Compound & Space group & Functional & Remark & E_mix (ref. Ge₂N₂O and Si₂N₂O, both Cmc21) [meV/atom] \\
\hline
monoclinic SiGeN₂O & Cc & HSE03 & doubtful: it includes the strain energy of another functional's geometry & 1.211 \\